Simulation summary

r²SCAN gives Y2Rh2Si [C2/c] a reflectance (λ = 450 nm) of 47 %, a reflectance (λ = 550 nm) of 49 %, a reflectance (λ = 633 nm) of 51 % and a reflectance (λ = 650 nm) of 52 %. r2SCAN+rVV10 predicts that SrCa3Pd [Pmn21] has a reflectance (λ = 450 nm) of 60 %, a reflectance (λ = 550 nm) of 71 %, a reflectance (λ = 633 nm) of 75 % and a reflectance (λ = 650 nm) of 76 %. r²SCAN gives Sc6PdAg5 intermetallic [Cmmm] a reflectance (λ = 450 nm) of 34 %, a reflectance (λ = 550 nm) of 32 %, a reflectance (λ = 633 nm) of 47 % and a reflectance (λ = 650 nm) of 50 %. r²SCAN gives Pd7Ag intermetallic [Fm-3m] a reflectance (λ = 450 nm) of 64 %, a reflectance (λ = 550 nm) of 67 %, a reflectance (λ = 633 nm) of 70 % and a reflectance (λ = 650 nm) of 70 %. r²SCAN gives Sr2Ag6InGa intermetallic [C2/m] a reflectance (λ = 450 nm) of 67 %, a reflectance (λ = 550 nm) of 70 %, a reflectance (λ = 633 nm) of 69 % and a reflectance (λ = 650 nm) of 70 %. r²SCAN predicts that Pd5Pt4Ag intermetallic [P4/mmm] has a reflectance (λ = 450 nm) of 66 %, a reflectance (λ = 550 nm) of 72 %, a reflectance (λ = 633 nm) of 76 % and a reflectance (λ = 650 nm) of 77 %. r²SCAN predicts that LaMgAg2 intermetallic [Fm-3m] has a reflectance (λ = 450 nm) of 48 %, a reflectance (λ = 550 nm) of 58 %, a reflectance (λ = 633 nm) of 62 % and a reflectance (λ = 650 nm) of 62 %. r²SCAN gives FeRhPt2 intermetallic [Cmmm] a reflectance (λ = 450 nm) of 67 %, a reflectance (λ = 550 nm) of 69 %, a reflectance (λ = 633 nm) of 71 % and a reflectance (λ = 650 nm) of 71 %. r²SCAN predicts that Co4Ni5 intermetallic [I4/mmm] has a reflectance (λ = 450 nm) of 65 %, a reflectance (λ = 550 nm) of 65 %, a reflectance (λ = 633 nm) of 67 % and a reflectance (λ = 650 nm) of 68 %. r²SCAN gives Ca2Pd3Zn intermetallic [R-3m] a reflectance (λ = 450 nm) of 51 %, a reflectance (λ = 550 nm) of 56 %, a reflectance (λ = 633 nm) of 61 % and a reflectance (λ = 650 nm) of 63 %. r²SCAN predicts that YScFe4 intermetallic [F-43m] has a reflectance (λ = 450 nm) of 51 %, a reflectance (λ = 550 nm) of 59 %, a reflectance (λ = 633 nm) of 61 % and a reflectance (λ = 650 nm) of 61 %. r²SCAN predicts that epsilon-niobium nitride has a reflectance (λ = 450 nm) of 43 %, a reflectance (λ = 550 nm) of 50 %, a reflectance (λ = 633 nm) of 48 % and a reflectance (λ = 650 nm) of 47 %. r²SCAN gives Zr2CoZn intermetallic [P4/mmm] a reflectance (λ = 450 nm) of 46 %, a reflectance (λ = 550 nm) of 51 %, a reflectance (λ = 633 nm) of 54 % and a reflectance (λ = 650 nm) of 53 %. r²SCAN predicts that Fe2CoNi3 intermetallic [Cmmm] has a reflectance (λ = 450 nm) of 61 %, a reflectance (λ = 550 nm) of 64 %, a reflectance (λ = 633 nm) of 62 % and a reflectance (λ = 650 nm) of 62 %. r²SCAN gives Cu5As [Cmmm] a reflectance (λ = 450 nm) of 53 %, a reflectance (λ = 550 nm) of 54 %, a reflectance (λ = 633 nm) of 60 % and a reflectance (λ = 650 nm) of 62 %. r²SCAN gives Mg5AgAu3 intermetallic [P6_3/mcm] a reflectance (λ = 450 nm) of 76 %, a reflectance (λ = 550 nm) of 82 %, a reflectance (λ = 633 nm) of 86 % and a reflectance (λ = 650 nm) of 86 %.